According to r²SCAN, the (1 1 6) face of ScCuAl₄ [P4/mmm, tetragonal] has a surface energy of 1.25 J/m². At the r2SCAN+rVV10 level, the (2 2 1) face of ZnTe₂ [Pa3̄, cubic] (remark: may be polar) shows a surface energy of 0.41 J/m². At the r2SCAN+rVV10 level, the (120) surface of TlGeTe2 [Pbam] shows a surface energy of 0.27 J/m². According to r²SCAN, the (1 0 0) face of pyrochlore Y₂Ti₂O₇ has a surface energy of 1.76 J/m². At the r²SCAN level, the (0 5 1) face of Gd₂YH₃O₃ [Imm2, orthorhombic] shows a surface energy of 1.00 J/m². At the r²SCAN level, the (0 0 1) face of scheelite-type LuVO₄ shows a surface energy of 0.86 J/m². At the r²SCAN level, the (1 0 0) face of YTa₂O₅N [P2₁, monoclinic] shows a surface energy of 1.51 J/m². According to r²SCAN, the (0001) surface of NaZrSe2 [R-3m] has a surface energy of 0.58 J/m². At the r²SCAN level, the (0 0 1) face of Ca₄LaBi₃O [P4/mmm, tetragonal] shows a surface energy of 0.44 J/m². According to r²SCAN, the (112̄3) face of PbTi₂SnO₆ [R3m, rhombohedral] has a surface energy of 0.83 J/m². According to r²SCAN, the (20-21) surface of WC-type HfS [P-6m2] has a surface energy of 1.88 J/m². At the r²SCAN level, the (2 2 1) face of La₃AlTe₆ [Cmc2₁, orthorhombic] shows a surface energy of 0.39 J/m².